First-principles data

At the HISS level, the Fᵢ-Si_{C} associate in 4H-carborundum in P6₃mc, no. 186 (hexagonal C site, spin moment 1 μB in charge state 0 and 0 μB in charge state -1) (remark: one charge is never the lowest (negative U); such barriers missed their lab check, and real ones can be far lower) shows a classical electron trapping barrier from configuration-coordinate potential energy curves, defect charge 0 before capture of 1.41 eV, a Marcus-theory energy barrier to electron capture, initial charge 0 of 0.82 eV and a Marcus barrier height for hole trapping at the defect with charge -1 of 0.17 eV.